Computed values

Task: estimate the r²SCAN result for MnAgZnIn [P4mm] (-1.5% [110] uniaxial strain).
Answer: mean ε_trans 0.437 %

Task: estimate the r²SCAN result for CdHg5S4Te2 [P3m1] (+1% [11-20] uniaxial strain).
Answer: mean ε_trans -0.382 %

Q: What does HSE06 give for CdZn3O4 [P-4m2] (-0.5% uniaxial strain along [001])?
A: The mean ε_trans is 0.225 %.